Zr-substituted perovskite CaTiO₃ (7 Zr on Ti sites per 8 formula units), one quasi-random cell, stress-free, space group P-1 | PBEsol (remark: not checked against measurements) | frequency of the lowest optical mode at Γ in the 40-atom cell without LO-TO splitting: 50 cm^-1 | highest long-wavelength optical phonon frequency (40-atom cell, no longitudinal-transverse splitting): 769 cm^-1
Be-alloyed rock-salt MgO containing 4 Be in place of Mg per 16 formula units, one quasi-random cell, (111) film at -1% biaxial strain, space group P1 | PBEsol (remark: not checked against measurements; for one orientation of the dopants) | frequency of the lowest optical mode at Γ in the 32-atom cell without LO-TO splitting: 168 cm^-1 | highest long-wavelength optical phonon frequency (32-atom cell, no longitudinal-transverse splitting): 947 cm^-1
Hf-substituted perovskite SrTiO₃ (1 Hf on Ti sites per 4 formula units), (001) film clamped to the lattice of SrRuO3, space group P1 | PBEsol (remark: not checked against measurements; functionals give different space groups; for one orientation of the dopants) | frequency of the lowest optical mode at Γ in the 20-atom cell without LO-TO splitting: 30 cm^-1 | highest long-wavelength optical phonon frequency (20-atom cell, no longitudinal-transverse splitting): 832 cm^-1
perovskite-phase SrTiO₃ with 2 aluminum substituted for titanium and 1 oxygen vacancy for every 4 formula units, lowest arrangement found, stress-free, space group P4/mmm | PBEsol (remark: not checked against measurements) | frequency of the lowest optical mode at Γ in the 19-atom cell without LO-TO splitting: 52 cm^-1 | highest long-wavelength optical phonon frequency (19-atom cell, no longitudinal-transverse splitting): 921 cm^-1
rutile TiO2 with 1 Al for Ti and 1 interstitial H in 16 formula units, lowest arrangement found, stress-free, space group P1 | PBEsol (remark: not checked against measurements; the rutile cell can't hold a distortion that may lower it) | frequency of the lowest optical mode at Γ in the 49-atom cell without LO-TO splitting: 53 cm^-1 | highest long-wavelength optical phonon frequency (49-atom cell, no longitudinal-transverse splitting): 3299 cm^-1
(110)-oriented TiO₂/GeO₂ superlattice in the rutile structure, 1 and 1 cation planes in turn, stress-free, space group Pmm2 | PBEsol (remark: not checked against measurements) | frequency of the lowest optical mode at Γ in the 24-atom cell without LO-TO splitting: 87 cm^-1 | highest long-wavelength optical phonon frequency (24-atom cell, no longitudinal-transverse splitting): 819 cm^-1
perovskite polymorph of SrHfO₃, (110) film at +2% biaxial strain, space group Pnma | PBEsol (remark: not checked against measurements) | frequency of the lowest optical mode at Γ in the 20-atom cell without LO-TO splitting: 87 cm^-1 | highest long-wavelength optical phonon frequency (20-atom cell, no longitudinal-transverse splitting): 787 cm^-1
anatase TiO2 with 3 Ga for Ti and 3 Ta for Ti in 8 formula units, one quasi-random cell, stress-free, space group P1 | PBEsol (remark: not checked against measurements) | frequency of the lowest optical mode at Γ in the 24-atom cell without LO-TO splitting: 47 cm^-1 | highest long-wavelength optical phonon frequency (24-atom cell, no longitudinal-transverse splitting): 928 cm^-1
rutile-type TiO₂ with 2 substitutional Al on the Ti sublattice and 1 vacancy on the O sublattice per 16-formula-unit cell, lowest arrangement found, (100) film at 0% biaxial strain, space group Cm | PBEsol (remark: not checked against measurements; functionals give different space groups) | frequency of the lowest optical mode at Γ in the 47-atom cell without LO-TO splitting: 66 cm^-1 | highest long-wavelength optical phonon frequency (47-atom cell, no longitudinal-transverse splitting): 883 cm^-1
Sr-substituted anatase TiO₂ with 1 Sr on the Ti sublattice and 1 vacancy on the O sublattice per 12 f.u., lowest arrangement found, stress-free, space group P1 | PBEsol (remark: not checked against measurements; the anatase cell is partly reconstructed) | frequency of the lowest optical mode at Γ in the 35-atom cell without LO-TO splitting: 61 cm^-1 | highest long-wavelength optical phonon frequency (35-atom cell, no longitudinal-transverse splitting): 904 cm^-1
perovskite polymorph of CaHfO₃, (111) film at -2% biaxial strain, space group P21/c | PBEsol (remark: not checked against measurements) | frequency of the lowest optical mode at Γ in the 20-atom cell without LO-TO splitting: 83 cm^-1 | highest long-wavelength optical phonon frequency (20-atom cell, no longitudinal-transverse splitting): 805 cm^-1
Ruddlesden-Popper Sr2TiO4 with 1 La for Sr and 1 Sc for Ti in 4 formula units, lowest arrangement found, stress-free, space group P1 | PBEsol (remark: not checked against measurements) | frequency of the lowest optical mode at Γ in the 28-atom cell without LO-TO splitting: 65 cm^-1 | highest long-wavelength optical phonon frequency (28-atom cell, no longitudinal-transverse splitting): 808 cm^-1